{"formula": "Mn substituting for Sc at the coincidence interface of Al3Sc(111) with O-terminated α-quartz SiO2(0001)", "case": "one solute atom per 0.87 nm², matched at 3:4 surface cells, rotated by 30°, SiO2 strained by 1.7% and 1.7%", "xc": "GGA-PBEsol", "remark": "not checked against measurements; an idealized interface, with no sites tried inside the SiO2; the partner has distorted; a lower structure may exist", "segregation energy from a substitutional site in bulk Al3Sc (negative if bound) (most stable site) [eV]": -0.45}
{"formula": "Ti substituting for Sc at the Σ5 (210)[001] symmetric tilt grain boundary in L1_2-Al3Sc", "case": "area per solute atom of 1.12 nm²", "xc": "RPBE", "remark": "not checked against measurements", "segregation energy from a substitutional site in bulk Al3Sc (negative if bound) (most stable site) [eV]": -0.05}
{"formula": "Cl-for-Sc substitution at the CSL interface of Al3Sc(111) and WC-type TaN(0001) (Ta-terminated)", "case": "one solute per 0.87 nm² of interface, lattice-matched at 1:4 surface cells with a 0° twist, mismatch strain of -1.6% and -1.6% taken up by TaN", "xc": "RPBE", "remark": "not checked against measurements; an idealized interface, with no sites tried inside the TaN", "segregation energy from a substitutional site in bulk Al3Sc (negative if bound) (most stable site) [eV]": -0.72}